DFT results

Compound; Case; Theory; Remark; Result
PF3 on O/Ru(0001) at an O precoverage of 7.5 atoms/nm²; 1.59 nm² cell; rev-vdW-DF2; this method missed its lab check on clean surfaces; ΔE_ads (negative for stable adsorption) -1.62 eV
SiH2I2 adsorbate on an unpassivated Si0.5Ge0.5(100) substrate, p(2×2) buckled-dimer reconstruction; coverage 0.82 per nm², intact; ωB97M-V//r²SCAN+rVV10; "the same calculation in r2SCAN+rVV10 missed its lab check; one random arrangement of the alloy; at best metastable, as a reacted form is lower in r2SCAN+rVV10"; binding energy to the surface (negative if bound) -0.92 eV
AlEt3 adsorbed on amorphous InGaZnO4 with 6.9 OH per nm²; coverage 0.86 per nm², intact; r²SCAN+rVV10; "not checked against measurements; one small patch, and a learned potential made the glass; counts from the monomer, though the vapour can be largely dimers; the surface is metastable, as it has a lower form; at best metastable, as a reacted form is lower in r2SCAN+rVV10"; binding energy to the surface (negative if bound) -2.09 eV
IrCl(CO)3 adsorbed on Si-terminated IrSi(011) (axes b < a < c); -; RPBE//rev-vdW-DF2; "the same calculation in rev-vdW-DF2 missed its lab check; some starts fell apart, so it may be short-lived"; "ΔE_ads (negative for stable adsorption) -1.57 eV; reaction energy of formation from solid iridium and the gases CH4, H2O, HCl and H2 4.54 eV"
SiH2(NEt2)2 adsorbed on bare α-quartz SiO2(0001), closed by siloxane bridges; coverage 0.70 per nm², intact; HSE06-D3//r²SCAN+rVV10; not checked against measurements; binding energy to the surface (negative if bound) -0.71 eV
BHCl2 adsorbed on Cu(111); -; optB88-vdW//rev-vdW-DF2; the same calculation in rev-vdW-DF2 missed its lab check; "ΔE_ads (negative for stable adsorption) -0.62 eV; formation energy taking HCl(g), BH3(g) and H2(g) as reference states -2.41 eV"
InMe3 adsorbed on hydroxylated rutile SnO2(110), with 4.7 terminal OH and 4.7 bridging OH per nm²; coverage 0.78 per nm², intact; r²SCAN+rVV10; "not checked against measurements; depends on the slab's thickness; at best metastable, as a reacted form is lower in r2SCAN+rVV10"; binding energy to the surface (negative if bound) -0.89 eV
Ti(NMe2)4 adsorbed on bare InP(110); coverage 0.68 per nm², intact; r²SCAN+rVV10; this method missed its lab check; binding energy to the surface (negative if bound) -1.63 eV
AlMe3 adsorbed on bare rutile TiO2(110); coverage 0.87 per nm², intact; RPA+rSE@PBEsol//r²SCAN+rVV10; "not checked against measurements; partly dissociated, with a bond stretched by over 18%; depends on the slab's thickness; counts from the monomer, though the vapour can be largely dimers; at best metastable, as a reacted form is lower in r2SCAN+rVV10"; binding energy to the surface (negative if bound) -1.57 eV
HCl adsorbed on GaN(0001) with NH2 on 3/4 of the top Ga atoms and NH3 on the remaining 1/4; coverage 0.95 per nm², intact; HSE06-D3//r²SCAN+rVV10; "not checked against measurements; the slab has an unscreened polarization field; at best metastable, as a reacted form is lower in r2SCAN+rVV10"; binding energy to the surface (negative if bound) -0.16 eV
MgCp2 adsorbed on bare cubic TaN(100), distorted; coverage 0.65 per nm², intact; r²SCAN+rVV10; "this method missed its lab check; partly dissociated, with a bond stretched by over 18%; the thin slab distorts; the surface is metastable, as it has a lower form"; binding energy to the surface (negative if bound) -1.59 eV
clean alpha-phase Al2O3(0001) substrate after SiH3 adsorption; coverage 0.73 per nm², intact; HSE06-D3//r²SCAN+rVV10; "not checked against measurements; at best metastable, as a reacted form is lower in r2SCAN+rVV10"; binding energy to the surface (negative if bound) -1.11 eV
Al(N(CH3)2)3 adsorbed on Al-terminated θ-CuAl2(001); -; RPBE//rev-vdW-DF2; the same calculation in rev-vdW-DF2 missed its lab check; "ΔE_ads (negative for stable adsorption) -1.07 eV; reaction energy to form it from solid aluminum and gaseous CH4, NH3 and H2 5.38 eV"
Cl/monolayer MoSe2 (freestanding); coverage 0.66 per nm²; ωB97M-V//r²SCAN+rVV10; not checked against measurements; "binding energy to the surface (negative if bound) -0.64 eV; adsorption energy referenced to half a gas-phase Cl2 molecule 0.61 eV"
NiCl2 adsorbed on Al/Ni-terminated NiAl(110); -; r²SCAN+rVV10//rev-vdW-DF2; the same calculation in rev-vdW-DF2 missed its lab check; "ΔE_ads (negative for stable adsorption) -2.76 eV; formation energy with Ni(s), HCl(g) and H2(g) as reference states -1.69 eV"
Ti(C6H6)2 adsorbate on the silicon-terminated (111) face of TiSi2 in the C54 structure; -; RPBE//rev-vdW-DF2; the same calculation in rev-vdW-DF2 missed its lab check; "ΔE_ads (negative for stable adsorption) 0.24 eV; formation energy with Ti(s), CH4(g) and H2(g) as reference states 14.69 eV"
Mo(NtBu)2(NMe2)2 adsorbed on bare β-Mo2N(001); coverage 0.69 per nm², intact; vdW-DF2; "the same calculation in r2SCAN+rVV10 missed its lab check; the surface is metastable, as it has a lower form"; binding energy to the surface (negative if bound) -3.40 eV
SiO adsorbed on Si-terminated NbSi2(10-12); -; rev-vdW-DF2; this method missed its lab check; "ΔE_ads (negative for stable adsorption) -2.76 eV; formation energy taking H2O(g), SiH4(g) and H2(g) as reference states -1.45 eV"
SiMe4 adsorbed on AlN(0001), with NH2 on three in four of the top Al atoms and NH3 on the rest; coverage 1.00 per nm², intact; rev-vdW-DF2//r²SCAN+rVV10; "not checked against measurements; the slab has an unscreened polarization field"; binding energy to the surface (negative if bound) -0.31 eV
ClF3 adsorbed on hydroxylated monoclinic HfO2(-111), with 2.3 terminal OH, 2.3 bridging OH and 2.3 H2O per nm²; coverage 0.76 per nm², intact; RPBE-D3//r²SCAN+rVV10; "not checked against measurements; partly dissociated, with a bond stretched by over 18%"; binding energy to the surface (negative if bound) -1.29 eV
CH4 adsorbed on the W(110) surface; -; RPBE//rev-vdW-DF2; the same calculation in rev-vdW-DF2 missed its lab check; ΔE_ads (negative for stable adsorption) 0.07 eV
TaCl5 on a β-Si3N4(0001) substrate with OH and NH areal densities of 6.0 and 6.0 nm⁻², respectively; coverage 0.67 per nm², intact; rev-vdW-DF2//r²SCAN+rVV10; "not checked against measurements; the surface is metastable, as it has a lower form; a bond of the surface opens"; binding energy to the surface (negative if bound) -1.21 eV
AlMe2Cl adsorbed on Si(111), with one CH3 on each top Si atom; coverage 0.87 per nm², intact; RPA@PBEsol//r²SCAN+rVV10; "not checked against measurements; counts from the monomer, though the vapour can be largely dimers"; binding energy to the surface (negative if bound) -0.32 eV
AlCl3 on fluorinated wurtzite ZnO(10-10) with 11.9 F/nm²; coverage 0.75 per nm², intact; RPBE-D3//r²SCAN+rVV10; "not checked against measurements; counts from the monomer, though the vapour can be largely dimers; the surface is metastable, as it has a lower form; at best metastable, as a reacted form is lower in r2SCAN+rVV10; a bond of the surface opens"; binding energy to the surface (negative if bound) -1.13 eV